Relaxed structures from a DFT study of SiH2Cl adsorbed on Si-terminated TaSi2(10-12) precovered with 7.9 CH3O per nm²

They can include metastable forms and reference structures, such as a clean host or a free molecule. Learned potentials proposed many of the starting structures, and made any amorphous part.

A slab (C12ClH38O12Si61Ta27), relaxed in rev-vdW-DF2 with the first 45 atoms held:
151
Lattice="14.3049 0 0 -4.6427 10.6756 0 0 0 25" pbc="T T F"
Si 10.787 1.638 6
Si 6.519 2.264 6.038
Si -0.298 5.197 6
Si 9.74 5.822 6.038
Si 2.923 8.755 6
Si -1.344 9.381 6.038
Si 13.721 0.529 6.488
Si 2.636 4.087 6.488
Si 5.857 7.646 6.488
Ta 8.317 0.564 6.88
Si 4.068 1.101 6.86
Ta 11.538 4.123 6.88
Si 7.289 4.66 6.86
Ta 0.454 7.681 6.88
Si 10.509 8.218 6.86
Ta 0.257 3.004 7.31
Ta 3.478 6.563 7.31
Ta 6.698 10.121 7.31
Ta 1.67 0.107 7.74
Ta 4.891 3.665 7.74
Ta 8.112 7.224 7.74
Si 9.069 3.049 7.759
Si -2.015 6.607 7.759
Si 1.205 10.166 7.759
Si 12.182 1.921 8.132
Si 1.098 5.48 8.132
Si 4.319 9.038 8.132
Si 6.761 2.045 8.581
Si 2.493 2.671 8.62
Si 9.981 5.604 8.581
Si 5.714 6.229 8.62
Si -1.103 9.162 8.581
Si 8.935 9.788 8.62
Si 9.695 0.936 9.069
Si -1.389 4.494 9.069
Si 1.831 8.053 9.069
Si 0.042 1.508 9.442
Si 3.263 5.067 9.442
Si 6.483 8.625 9.442
Ta 4.291 0.971 9.461
Ta 7.512 4.53 9.461
Ta 10.733 8.088 9.461
Ta 10.536 3.411 9.891
Ta -0.548 6.97 9.891
Ta 2.672 10.528 9.891
Si 5.051 3.451 10.321
Ta 0.876 4.073 10.342
Si 8.293 7.035 10.34
Ta 4.085 7.628 10.291
Si -2.846 10.564 10.284
Ta 11.962 0.565 10.366
Si 8.13 2.312 10.69
Si 11.382 5.861 10.723
Si 0.319 9.43 10.681
Si 9.214 9.586 11.137
Si 2.709 2.47 11.238
Si 12.804 3.135 11.169
Si 5.947 6.023 11.209
Si 1.672 6.665 11.244
Si 4.936 10.173 11.272
Si -2.174 8.463 11.621
Si 8.892 4.981 11.743
Si 5.693 1.374 11.75
Ta 3.508 4.981 11.931
Ta 0.301 1.373 11.987
Si 10.259 1.889 12.003
Ta 6.756 8.501 12.028
Si -0.814 5.526 12.139
Si 2.456 9.072 12.123
Ta 3.316 0.217 12.288
Ta 6.501 3.814 12.424
Ta 9.795 7.419 12.519
Ta 7.96 0.858 12.91
Si 1.107 4.319 12.942
Ta 11.128 4.367 12.93
Si 4.113 7.503 12.878
Ta 0.03 8.017 12.854
Si 12.3 1.795 13.102
Si -3.571 9.836 13.243
Si 4.097 2.794 13.307
Si 7.38 6.403 13.339
Si 8.784 3.163 13.419
Si 8.312 9.989 13.583
Si 0.836 10.389 13.571
O 0.849 2.745 13.67
Si -2.307 6.904 13.689
Si 2.524 5.875 14.104
O 6.421 5.247 14.208
Si 5.503 8.891 14.169
O 8.779 6.552 14.395
O 1.35 7.111 14.513
O 9.801 3.832 14.638
O 4.67 10.368 14.573
O -1.271 7.862 14.707
H 7.869 1.496 14.763
O 11.888 5.501 14.766
C 0.486 2.545 15.034
O 3.634 2.76 14.959
H 10.582 1.26 15.101
H -0.609 2.612 15.139
H 2.803 0.856 15.189
Si 6.413 1.03 15.216
H 0.81 1.541 15.317
H -0.412 5.276 15.316
H 2.599 8.565 15.349
O 8.077 10.049 15.264
C 9.952 0.503 15.592
H 5.951 2.366 15.643
C 6.295 4.998 15.615
O 3.192 5.591 15.6
C 1.695 7.993 15.607
H 0.982 3.299 15.661
C -1.421 5.192 15.749
C 8.864 7.049 15.738
O 5.841 8.227 15.664
C 3.309 1.652 15.767
H 5.352 4.462 15.772
H 0.866 8.684 15.76
H -1.067 9.606 15.801
H 9.901 7.379 15.905
H 8.171 7.886 15.883
C -1.586 8.639 15.865
H -2.67 8.823 15.916
H 7.14 4.384 15.968
C 9.925 3.736 16.058
H -1.588 4.168 16.109
H 6.272 5.957 16.145
H -4.321 10.292 16.075
H 9.175 0.976 16.203
H 4.206 1.207 16.239
H 5.948 10.553 16.227
H 10.738 3.04 16.316
C 8.914 10.375 16.345
H 8.62 6.242 16.444
H 8.983 3.367 16.489
H 10.157 4.73 16.459
H 1.868 7.426 16.53
H 2.649 1.985 16.585
H -1.518 5.893 16.594
H 13.36 0.728 16.698
C 2.598 5.116 16.792
H 1.495 5.181 16.774
H 4.444 7.252 16.843
H -1.255 8.1 16.769
C 5.018 8.191 16.826
H 4.313 9.035 16.869
H 2.892 4.069 16.956
Cl 6.83 0.136 17.121
H 8.711 9.681 17.181
H 2.961 5.719 17.643
H 5.672 8.234 17.713

A slab (C12ClH38O12Si61Ta27), relaxed in rev-vdW-DF2 with the first 45 atoms held:
151
Lattice="14.3049 0 0 -4.6427 10.6756 0 0 0 25" pbc="T T F"
Si 10.787 1.638 6
Si 6.519 2.264 6.038
Si -0.298 5.197 6
Si 9.74 5.822 6.038
Si 2.923 8.755 6
Si -1.344 9.381 6.038
Si 13.721 0.529 6.488
Si 2.636 4.087 6.488
Si 5.857 7.646 6.488
Ta 8.317 0.564 6.88
Si 4.068 1.101 6.86
Ta 11.538 4.123 6.88
Si 7.289 4.66 6.86
Ta 0.454 7.681 6.88
Si 10.509 8.218 6.86
Ta 0.257 3.004 7.31
Ta 3.478 6.563 7.31
Ta 6.698 10.121 7.31
Ta 1.67 0.107 7.74
Ta 4.891 3.665 7.74
Ta 8.112 7.224 7.74
Si 9.069 3.049 7.759
Si -2.015 6.607 7.759
Si 1.205 10.166 7.759
Si 12.182 1.921 8.132
Si 1.098 5.48 8.132
Si 4.319 9.038 8.132
Si 6.761 2.045 8.581
Si 2.493 2.671 8.62
Si 9.981 5.604 8.581
Si 5.714 6.229 8.62
Si -1.103 9.162 8.581
Si 8.935 9.788 8.62
Si 9.695 0.936 9.069
Si -1.389 4.494 9.069
Si 1.831 8.053 9.069
Si 0.042 1.508 9.442
Si 3.263 5.067 9.442
Si 6.483 8.625 9.442
Ta 4.291 0.971 9.461
Ta 7.512 4.53 9.461
Ta 10.733 8.088 9.461
Ta 10.536 3.411 9.891
Ta -0.548 6.97 9.891
Ta 2.672 10.528 9.891
Si 5.05 3.451 10.321
Ta 0.876 4.073 10.343
Si 8.293 7.035 10.34
Ta 4.085 7.628 10.291
Si -2.846 10.564 10.284
Ta 11.962 0.565 10.366
Si 8.129 2.312 10.69
Si 11.381 5.861 10.723
Si 0.319 9.43 10.681
Si 9.213 9.587 11.139
Si 2.709 2.471 11.238
Si 12.803 3.135 11.17
Si 5.947 6.024 11.209
Si 1.671 6.665 11.245
Si 4.936 10.173 11.272
Si -2.174 8.463 11.621
Si 5.692 1.374 11.75
Si 8.891 4.981 11.743
Ta 3.507 4.981 11.931
Ta 0.302 1.374 11.986
Si 10.258 1.888 12.002
Ta 6.757 8.502 12.029
Si -0.815 5.526 12.138
Si 2.455 9.072 12.123
Ta 3.315 0.217 12.288
Ta 6.5 3.815 12.425
Ta 9.794 7.418 12.52
Ta 7.959 0.858 12.91
Si 1.106 4.32 12.944
Ta 11.127 4.366 12.929
Si 4.111 7.501 12.877
Ta 0.029 8.017 12.854
Si 12.298 1.789 13.1
Si -3.572 9.836 13.243
Si 4.097 2.795 13.308
Si 7.379 6.403 13.339
Si 8.783 3.163 13.418
Si 8.312 9.991 13.587
Si 0.835 10.389 13.57
O 0.846 2.745 13.669
Si -2.307 6.902 13.687
Si 2.521 5.874 14.105
O 6.419 5.246 14.208
Si 5.498 8.893 14.168
O 8.778 6.55 14.396
O 1.349 7.113 14.512
O 9.801 3.827 14.638
O 4.667 10.371 14.571
O -1.273 7.86 14.707
H 7.866 1.498 14.762
O 11.886 5.499 14.765
C 0.483 2.541 15.033
O 3.63 2.76 14.959
H 10.573 1.269 15.098
H -0.612 2.604 15.136
H 2.805 0.853 15.191
Si 6.41 1.034 15.214
H 0.81 1.536 15.313
H -0.414 5.266 15.311
H 2.589 8.58 15.339
O 8.079 10.052 15.269
C 9.949 0.507 15.59
H 5.949 2.37 15.64
C 6.286 5.001 15.614
O 3.188 5.592 15.602
C 1.694 7.997 15.605
H 0.975 3.295 15.661
C -1.422 5.186 15.746
C 8.855 7.052 15.738
O 5.833 8.23 15.664
C 3.308 1.652 15.768
H 5.343 4.462 15.767
H 0.858 8.678 15.765
H -1.075 9.603 15.802
H 9.891 7.384 15.908
H 8.161 7.889 15.876
C -1.594 8.637 15.864
H -2.679 8.819 15.911
H 7.13 4.391 15.974
C 9.915 3.744 16.059
H -1.593 4.163 16.106
H 6.256 5.962 16.141
H -4.32 10.287 16.083
H 9.172 0.974 16.206
H 4.205 1.21 16.241
H 5.952 10.558 16.218
H 10.723 3.046 16.329
H 8.608 6.248 16.446
C 8.915 10.375 16.351
H 8.969 3.383 16.488
H 10.15 4.741 16.453
H 1.881 7.431 16.525
H 2.646 1.984 16.585
H -1.515 5.886 16.592
H 13.365 0.73 16.703
C 2.59 5.115 16.792
H 1.487 5.181 16.772
H 4.437 7.259 16.847
H -1.266 8.098 16.769
C 5.011 8.198 16.827
H 4.305 9.042 16.866
H 2.884 4.068 16.956
Cl 6.823 0.139 17.12
H 8.707 9.684 17.187
H 2.953 5.717 17.644
H 5.665 8.245 17.713

A slab (C12ClH38O12Si61Ta27), relaxed in rev-vdW-DF2 with the first 45 atoms held:
151
Lattice="14.3049 0 0 -4.6427 10.6756 0 0 0 25" pbc="T T F"
Si 10.787 1.638 6
Si 6.519 2.264 6.038
Si -0.298 5.197 6
Si 9.74 5.822 6.038
Si 2.923 8.755 6
Si -1.344 9.381 6.038
Si 13.721 0.529 6.488
Si 2.636 4.087 6.488
Si 5.857 7.646 6.488
Ta 8.317 0.564 6.88
Si 4.068 1.101 6.86
Ta 11.538 4.123 6.88
Si 7.289 4.66 6.86
Ta 0.454 7.681 6.88
Si 10.509 8.218 6.86
Ta 0.257 3.004 7.31
Ta 3.478 6.563 7.31
Ta 6.698 10.121 7.31
Ta 1.67 0.107 7.74
Ta 4.891 3.665 7.74
Ta 8.112 7.224 7.74
Si 9.069 3.049 7.759
Si -2.015 6.607 7.759
Si 1.205 10.166 7.759
Si 12.182 1.921 8.132
Si 1.098 5.48 8.132
Si 4.319 9.038 8.132
Si 6.761 2.045 8.581
Si 2.493 2.671 8.62
Si 9.981 5.604 8.581
Si 5.714 6.229 8.62
Si -1.103 9.162 8.581
Si 8.935 9.788 8.62
Si 9.695 0.936 9.069
Si -1.389 4.494 9.069
Si 1.831 8.053 9.069
Si 0.042 1.508 9.442
Si 3.263 5.067 9.442
Si 6.483 8.625 9.442
Ta 4.291 0.971 9.461
Ta 7.512 4.53 9.461
Ta 10.733 8.088 9.461
Ta 10.536 3.411 9.891
Ta -0.548 6.97 9.891
Ta 2.672 10.528 9.891
Si 5.044 3.454 10.323
Ta 0.869 4.076 10.328
Si 8.283 7.028 10.325
Ta 4.087 7.628 10.294
Si -2.838 10.568 10.294
Ta 11.964 0.561 10.402
Si 8.138 2.313 10.69
Si 11.371 5.866 10.719
Si 0.309 9.436 10.685
Si 9.213 9.554 11.109
Si 2.722 2.486 11.241
Si 12.792 3.13 11.171
Si 5.938 5.996 11.191
Si 1.674 6.684 11.238
Si 4.928 10.191 11.26
Si -2.179 8.48 11.646
Si 5.694 1.375 11.723
Si 8.868 4.988 11.743
Ta 3.503 4.985 11.936
Ta 0.316 1.399 11.98
Si 10.285 1.913 12.025
Ta 6.691 8.469 11.987
Si -0.819 5.547 12.137
Si 2.447 9.08 12.126
Ta 3.292 0.234 12.3
Ta 6.495 3.799 12.431
Ta 9.792 7.391 12.477
Ta 7.967 0.873 12.908
Si 1.117 4.368 12.905
Ta 11.123 4.4 12.92
Si 4.123 7.559 12.889
Ta 0.032 8.031 12.864
Si 8.134 10.321 13.184
Si 12.305 1.952 13.265
Si 4.115 2.808 13.332
Si 7.387 6.418 13.311
Si 8.78 3.182 13.405
Si -3.747 9.86 13.473
O 0.808 2.822 13.639
Si 0.827 10.439 13.556
Si -2.329 6.922 13.7
Si 2.601 5.954 14.104
O 6.441 5.263 14.197
Si 5.576 8.948 14.152
O 8.764 6.615 14.394
O 1.383 7.149 14.534
O 4.756 10.431 14.546
O 9.772 3.85 14.632
H 7.942 1.509 14.749
O -1.288 7.885 14.688
O 11.864 5.511 14.77
C 0.653 2.552 15.029
O 3.637 2.804 14.977
H 10.434 1.469 15.118
Si 6.445 1.138 15.161
H 1.192 1.631 15.242
H 2.715 8.602 15.248
O -3.405 10.055 15.155
H -0.418 2.406 15.255
H -0.433 5.316 15.323
H 3.175 0.808 15.461
H 8.407 8.332 15.519
C 10.019 0.564 15.579
H 6.087 2.492 15.624
H 1.058 3.388 15.615
C 6.291 5.079 15.611
O 3.233 5.657 15.613
C 8.842 7.33 15.625
C 1.79 8.092 15.559
C -1.441 5.085 15.704
O 5.964 8.356 15.668
H 0.997 8.831 15.671
H -1.538 4.001 15.843
H 5.369 4.507 15.774
C 3.479 1.763 15.922
H 9.91 7.412 15.879
H 7.155 4.532 16.019
H 9.015 10.483 15.961
H 10.844 0.009 16.051
C 9.79 3.885 16.059
H 6.205 6.061 16.087
C -1.352 8.255 16.068
H -1.142 9.33 16.163
H 9.267 0.816 16.338
C -4.251 10.248 16.266
H 10.679 3.35 16.427
H 9.828 4.93 16.395
H 8.306 6.788 16.42
H 4.404 1.599 16.501
H 8.889 3.393 16.452
H 1.952 7.584 16.518
H -2.361 8.057 16.456
H -0.616 7.675 16.644
H 2.707 2.061 16.651
H -1.604 5.595 16.668
C 2.594 5.231 16.801
H 1.496 5.351 16.761
H 4.529 7.386 16.813
C 5.121 8.314 16.82
H 0.768 0.411 16.88
H 4.43 9.169 16.867
H 10.032 9.353 16.913
H 2.83 4.172 16.986
Cl 6.817 0.201 17.073
H 2.974 5.827 17.649
H 5.765 8.33 17.714

A slab (C12ClH38O12Si61Ta27), relaxed in rev-vdW-DF2 with the first 45 atoms held:
151
Lattice="14.3049 0 0 -4.6427 10.6756 0 0 0 25" pbc="T T F"
Si 10.787 1.638 6
Si 6.519 2.264 6.038
Si -0.298 5.197 6
Si 9.74 5.822 6.038
Si 2.923 8.755 6
Si -1.344 9.381 6.038
Si 13.721 0.529 6.488
Si 2.636 4.087 6.488
Si 5.857 7.646 6.488
Ta 8.317 0.564 6.88
Si 4.068 1.101 6.86
Ta 11.538 4.123 6.88
Si 7.289 4.66 6.86
Ta 0.454 7.681 6.88
Si 10.509 8.218 6.86
Ta 0.257 3.004 7.31
Ta 3.478 6.563 7.31
Ta 6.698 10.121 7.31
Ta 1.67 0.107 7.74
Ta 4.891 3.665 7.74
Ta 8.112 7.224 7.74
Si 9.069 3.049 7.759
Si -2.015 6.607 7.759
Si 1.205 10.166 7.759
Si 12.182 1.921 8.132
Si 1.098 5.48 8.132
Si 4.319 9.038 8.132
Si 6.761 2.045 8.581
Si 2.493 2.671 8.62
Si 9.981 5.604 8.581
Si 5.714 6.229 8.62
Si -1.103 9.162 8.581
Si 8.935 9.788 8.62
Si 9.695 0.936 9.069
Si -1.389 4.494 9.069
Si 1.831 8.053 9.069
Si 0.042 1.508 9.442
Si 3.263 5.067 9.442
Si 6.483 8.625 9.442
Ta 4.291 0.971 9.461
Ta 7.512 4.53 9.461
Ta 10.733 8.088 9.461
Ta 10.536 3.411 9.891
Ta -0.548 6.97 9.891
Ta 2.672 10.528 9.891
Si 5.056 3.457 10.309
Ta 0.886 4.079 10.331
Ta 4.081 7.63 10.287
Si -2.854 10.57 10.29
Ta 11.956 0.554 10.379
Si 8.283 7.051 10.351
Si 8.139 2.322 10.663
Si 11.382 5.855 10.731
Si 0.314 9.434 10.688
Si 12.824 3.172 11.117
Si 2.733 2.479 11.229
Si 5.945 6.022 11.22
Si 1.68 6.673 11.243
Si 9.136 9.59 11.226
Si 4.956 10.199 11.167
Si -2.186 8.478 11.646
Si 5.675 1.371 11.727
Si 8.894 4.968 11.747
Ta 3.522 4.984 11.924
Ta 0.322 1.431 11.971
Si 10.28 1.876 12.031
Si -0.788 5.536 12.122
Ta 6.679 8.478 12.079
Si 2.469 9.04 12.162
Ta 3.294 0.222 12.302
Ta 6.514 3.809 12.402
Ta 9.813 7.382 12.494
Ta 7.94 0.86 12.828
Si 1.14 4.333 12.926
Ta 11.167 4.325 12.904
Si 4.23 7.427 12.863
Ta 0.03 8.03 12.857
Si 12.359 1.749 13.075
Si -3.847 9.877 13.242
Si 4.128 2.817 13.279
Si 8.794 3.15 13.396
Si 7.38 6.391 13.372
Si 0.834 10.411 13.574
O 0.9 2.768 13.675
Si -2.294 6.884 13.669
Si 4.848 9.605 13.721
Si 8.043 9.596 14.03
Si 2.505 5.951 14.073
O 6.594 5.134 14.259
O 8.818 6.666 14.355
O 12.208 0.665 14.534
O 1.3 7.124 14.523
H 8.189 1.024 14.723
O 9.656 3.764 14.739
O 11.925 5.447 14.718
O -1.305 7.861 14.723
O 3.708 2.759 14.935
C 0.47 2.585 15.021
H 2.778 0.891 15.107
H -0.61 2.785 15.092
Si 6.604 0.994 15.161
H 10.393 1.336 15.258
H 0.658 1.538 15.295
H 2.548 8.547 15.43
O 4.801 9.503 15.402
H -0.44 5.266 15.473
H -2.693 9.193 15.538
C 11.373 1.048 15.647
H 6.2 2.342 15.618
C 6.196 5.004 15.633
O 3.182 5.627 15.553
C 1.628 7.987 15.644
C 3.346 1.632 15.703
H 1.029 3.264 15.68
H 5.183 4.588 15.658
C 9.279 6.637 15.705
O 8.078 9.115 15.655
C -1.488 5.188 15.805
H 4.643 7.462 15.82
C -1.724 8.728 15.782
H 0.804 8.688 15.78
H 9.911 5.761 15.853
H 9.884 7.535 15.871
H -0.977 9.524 15.908
H 4.233 1.118 16.117
C 9.484 3.463 16.131
H 6.205 5.992 16.111
H 11.86 1.888 16.164
H -1.685 4.179 16.192
H 6.888 4.329 16.154
C 5.071 8.388 16.239
H 11.249 0.196 16.319
H 9.088 2.447 16.274
H 13.765 0.093 16.427
H 8.428 6.643 16.4
H 6.158 8.262 16.374
H 2.723 1.964 16.551
H 10.455 3.55 16.637
H 8.787 4.177 16.587
H -1.67 5.923 16.607
H 1.754 7.399 16.561
H -1.81 8.149 16.718
C 8.82 9.74 16.686
C 2.648 5.144 16.768
H 1.543 5.16 16.785
H 2.992 4.112 16.932
H 9.736 9.168 16.916
Cl 6.995 0.128 17.081
H 4.598 8.583 17.216
H 3.014 5.775 17.598
H 8.205 9.776 17.601

A slab (C12ClH38O12Si61Ta27), relaxed in rev-vdW-DF2 with the first 45 atoms held:
151
Lattice="14.3049 0 0 -4.6427 10.6756 0 0 0 25" pbc="T T F"
Si 10.787 1.638 6
Si 6.519 2.264 6.038
Si -0.298 5.197 6
Si 9.74 5.822 6.038
Si 2.923 8.755 6
Si -1.344 9.381 6.038
Si 13.721 0.529 6.488
Si 2.636 4.087 6.488
Si 5.857 7.646 6.488
Ta 8.317 0.564 6.88
Si 4.068 1.101 6.86
Ta 11.538 4.123 6.88
Si 7.289 4.66 6.86
Ta 0.454 7.681 6.88
Si 10.509 8.218 6.86
Ta 0.257 3.004 7.31
Ta 3.478 6.563 7.31
Ta 6.698 10.121 7.31
Ta 1.67 0.107 7.74
Ta 4.891 3.665 7.74
Ta 8.112 7.224 7.74
Si 9.069 3.049 7.759
Si -2.015 6.607 7.759
Si 1.205 10.166 7.759
Si 12.182 1.921 8.132
Si 1.098 5.48 8.132
Si 4.319 9.038 8.132
Si 6.761 2.045 8.581
Si 2.493 2.671 8.62
Si 9.981 5.604 8.581
Si 5.714 6.229 8.62
Si -1.103 9.162 8.581
Si 8.935 9.788 8.62
Si 9.695 0.936 9.069
Si -1.389 4.494 9.069
Si 1.831 8.053 9.069
Si 0.042 1.508 9.442
Si 3.263 5.067 9.442
Si 6.483 8.625 9.442
Ta 4.291 0.971 9.461
Ta 7.512 4.53 9.461
Ta 10.733 8.088 9.461
Ta 10.536 3.411 9.891
Ta -0.548 6.97 9.891
Ta 2.672 10.528 9.891
Ta 11.945 0.504 10.304
Si 5.086 3.473 10.344
Ta 0.838 4.077 10.322
Si 8.249 6.99 10.318
Si -2.818 10.552 10.312
Ta 4.083 7.665 10.376
Si 8.164 2.308 10.719
Si 0.271 9.433 10.687
Si 11.39 5.874 10.759
Si 5.984 6.015 11.113
Si 4.952 10.228 11.141
Si 2.716 2.495 11.217
Si 12.754 3.103 11.176
Si 9.151 9.577 11.174
Si 1.709 6.605 11.312
Si 8.907 4.937 11.652
Si -2.18 8.518 11.681
Si 5.681 1.404 11.757
Ta 0.285 1.429 11.972
Ta 3.571 4.958 12.03
Ta 6.753 8.438 12.043
Si 2.372 8.988 12.018
Si 10.307 1.957 12.101
Si -0.772 5.523 12.121
Ta 9.807 7.398 12.336
Ta 3.296 0.285 12.385
Ta 6.607 3.846 12.524
Si 12.274 0.673 12.826
Ta 7.952 0.862 12.947
Ta 11.135 4.456 12.927
Ta -0.002 7.946 12.867
Si 0.83 3.888 12.974
Si 4.464 9.055 13.131
Si -3.739 9.824 13.159
Si 4.153 2.832 13.353
Si 5.169 6.456 13.511
Si 0.889 10.24 13.471
Si 7.663 6.242 13.558
Si 8.868 3.386 13.719
O 7.243 9.918 13.7
Si 13.012 2.785 13.829
Si 2.175 5.422 14.125
O 3.174 1.617 14.218
O 5.552 2.934 14.394
O 1.334 6.958 14.466
Si 11.153 7.13 14.516
O 6.603 0.307 14.632
O -1.483 7.697 14.673
O 8.746 1.883 14.751
O 11.35 5.454 14.897
H 2.886 8.294 14.894
C 7.565 9.711 15.088
H 10.776 1.699 15.245
O 7.899 6.497 15.225
O 4.836 6.554 15.188
H 8.077 8.747 15.184
H 0.612 1.219 15.347
H 2.785 0.003 15.426
C 2.027 7.814 15.389
H 8.202 10.532 15.435
C 3.329 0.958 15.482
O 13.204 2.41 15.47
H 4.388 0.758 15.688
C 9.78 1.475 15.656
C 5.676 3.437 15.729
H 1.33 8.574 15.738
H 6.633 9.701 15.667
H 9.689 0.393 15.824
H 5.376 4.494 15.776
H -4.01 9.623 15.796
H 4.862 8.513 15.886
C 6.836 0.214 16.041
H 6.734 3.348 16.007
H 8.568 4.674 15.992
O 10.538 7.564 16.025
C -0.972 7.794 16.021
C 0.012 1.781 16.084
C 11.685 4.891 16.184
H -0.167 7.07 16.163
C 5.198 7.498 16.175
H -0.607 8.822 16.185
H 3.027 10.2 16.24
H 2.906 1.576 16.286
H 11.211 3.905 16.254
H -1.534 4.771 16.268
C 8.154 5.649 16.32
H 2.391 7.244 16.26
H 6.285 7.52 16.329
H 7.088 1.21 16.423
H 5.06 2.841 16.418
Si 2.504 4.766 16.376
H 2.723 3.304 16.472
H 9.653 2.014 16.611
H 0.647 2.536 16.571
C 10.353 8.843 16.579
H 1.292 10.52 16.551
H -1.76 7.575 16.746
H -0.35 1.089 16.864
H 7.229 5.463 16.897
H 11.302 5.555 16.97
H 8.897 6.134 16.971
H 4.697 7.218 17.117
H 3.598 5.383 17.18
H 9.415 8.855 17.159
H -3.122 9.104 17.263
Cl 0.832 5.094 17.643

A slab (C12H36O12Si60Ta27), relaxed in rev-vdW-DF2 with the first 45 atoms held:
147
Lattice="14.3049 0 0 -4.6427 10.6756 0 0 0 25" pbc="T T F"
Si 10.787 1.638 6
Si 6.519 2.264 6.038
Si -0.298 5.197 6
Si 9.74 5.822 6.038
Si 2.923 8.755 6
Si -1.344 9.381 6.038
Si 13.721 0.529 6.488
Si 2.636 4.087 6.488
Si 5.857 7.646 6.488
Ta 8.317 0.564 6.88
Si 4.068 1.101 6.86
Ta 11.538 4.123 6.88
Si 7.289 4.66 6.86
Ta 0.454 7.681 6.88
Si 10.509 8.218 6.86
Ta 0.257 3.004 7.31
Ta 3.478 6.563 7.31
Ta 6.698 10.121 7.31
Ta 1.67 0.107 7.74
Ta 4.891 3.665 7.74
Ta 8.112 7.224 7.74
Si 9.069 3.049 7.759
Si -2.015 6.607 7.759
Si 1.205 10.166 7.759
Si 12.182 1.921 8.132
Si 1.098 5.48 8.132
Si 4.319 9.038 8.132
Si 6.761 2.045 8.581
Si 2.493 2.671 8.62
Si 9.981 5.604 8.581
Si 5.714 6.229 8.62
Si -1.103 9.162 8.581
Si 8.935 9.788 8.62
Si 9.695 0.936 9.069
Si -1.389 4.494 9.069
Si 1.831 8.053 9.069
Si 0.042 1.508 9.442
Si 3.263 5.067 9.442
Si 6.483 8.625 9.442
Ta 4.291 0.971 9.461
Ta 7.512 4.53 9.461
Ta 10.733 8.088 9.461
Ta 10.536 3.411 9.891
Ta -0.548 6.97 9.891
Ta 2.672 10.528 9.891
Si 5.045 3.447 10.317
Si 8.295 7.025 10.344
Ta 4.082 7.625 10.293
Si -2.834 10.57 10.3
Ta 11.963 0.562 10.377
Ta 0.882 4.069 10.355
Si 8.141 2.312 10.676
Si 11.381 5.858 10.725
Si 0.307 9.443 10.671
Si 9.217 9.576 11.144
Si 12.807 3.134 11.164
Si 5.951 6.018 11.2
Si 1.668 6.665 11.248
Si 2.711 2.45 11.262
Si 4.94 10.187 11.292
Si -2.179 8.457 11.627
Si 5.662 1.384 11.697
Si 8.879 4.95 11.758
Ta 3.512 4.974 11.931
Ta 0.292 1.37 12.001
Si 10.254 1.9 12.026
Ta 6.749 8.507 12.033
Si -0.807 5.536 12.146
Si 2.429 9.052 12.09
Ta 3.342 0.194 12.331
Ta 6.505 3.808 12.421
Ta 9.799 7.401 12.517
Ta 7.888 0.829 12.824
Ta 0.035 8.051 12.846
Ta 11.12 4.369 12.932
Si 4.119 7.499 12.877
Si 1.12 4.318 12.965
Si 12.317 1.904 13.15
Si 4.169 2.776 13.31
Si 7.375 6.406 13.334
Si -3.599 9.828 13.263
Si 8.734 3.112 13.471
Si 8.277 10.044 13.559
Si 0.95 10.506 13.574
O 0.88 2.738 13.679
Si -2.302 6.886 13.689
Si 2.503 5.902 14.1
Si 5.419 8.996 14.139
O 6.416 5.234 14.194
O 8.773 6.54 14.403
O 1.361 7.181 14.511
O 4.465 10.428 14.517
O 9.792 3.84 14.632
O -1.271 7.859 14.699
O 11.896 5.481 14.769
O 3.865 2.813 14.987
C 0.812 2.432 15.071
H 10.264 1.333 15.223
H 1.394 1.515 15.246
H -0.378 5.245 15.21
O 7.929 10.222 15.218
H -0.241 2.263 15.347
H 2.574 8.699 15.288
C 9.545 0.593 15.606
C 6.283 4.951 15.593
O 3.148 5.605 15.61
C 1.711 8.084 15.585
H 1.235 3.259 15.651
H 5.334 4.422 15.729
C -1.365 5.096 15.674
C 8.804 7.141 15.704
O 5.78 8.404 15.664
H 5.175 1.396 15.806
H 8.109 7.989 15.758
H 0.855 8.74 15.769
H -1.163 9.632 15.757
H -1.494 4.033 15.922
H 7.121 4.318 15.93
H 9.834 7.481 15.89
C -1.616 8.634 15.851
H -2.708 8.754 15.919
H 8.657 1.094 16.019
C 4.201 1.884 15.995
H 3.435 1.091 16.081
C 9.916 3.819 16.053
H -4.483 10.378 16.084
H 6.27 5.896 16.152
H 10.736 3.143 16.346
C 8.749 10.473 16.334
H 10.139 4.834 16.404
H 5.404 10.67 16.378
H 8.976 3.463 16.5
H 8.525 6.391 16.461
H 1.946 7.525 16.5
H -1.44 5.705 16.592
H 4.376 7.229 16.641
H 13.209 0.813 16.729
C 2.511 5.159 16.79
H 1.419 5.328 16.777
H -1.239 8.126 16.756
C 4.925 8.173 16.774
H 2.7 4.083 16.933
H 4.193 8.987 16.919
H 4.257 2.423 16.958
H 8.507 9.747 17.132
H 2.934 5.703 17.654
H 5.553 8.11 17.678
